Simulation summary

PBE0-1/3 predicts that monoclinic CdLi4N2 [C2/m, monoclinic] (under biaxial strain of +1.2% in the (0001) plane) (remark: doubtful) has an extinction coefficient κ (λ = 589 nm) of 0.000.
r2SCAN predicts that hexagonal InHf3 [P63/mmc, hexagonal] (remark: doubtful: two programs disagree under PBEsol) has an extinction coefficient κ (λ = 589 nm) of 2.768.
r2SCAN gives tetragonal Pt8V [I4/mmm, tetragonal] (remark: doubtful: two programs disagree under PBEsol) an extinction coefficient κ (λ = 589 nm) of 5.439.
r2SCAN gives In4Al2Sb3As3 [P-4m2] (-2.4% biaxial strain in the (001) plane) (remark: doubtful) an extinction coefficient κ (λ = 589 nm) of 0.658.
PBEsol predicts that MoRu5 [Cmmm] (remark: doubtful: two programs disagree under PBEsol) has an extinction coefficient κ (λ = 589 nm) of 5.410 and an extinction coefficient κ (λ = 193 nm) of 2.589.
PBEsol predicts that cubic Cr7Ge [Pm-3, cubic] (remark: doubtful: two programs disagree under PBEsol) has an extinction coefficient κ (λ = 589 nm) of 4.859.
TASK gives orthorhombic GaIn5P3Sb3 [Pmm2, orthorhombic] (remark: doubtful) an extinction coefficient κ (λ = 589 nm) of 0.468.
r2SCAN gives tetragonal Cu5NiPt4 [P4/mmm, tetragonal] (under biaxial strain of +2% in the (001) plane) (remark: doubtful) an extinction coefficient κ (λ = 589 nm) of 3.568.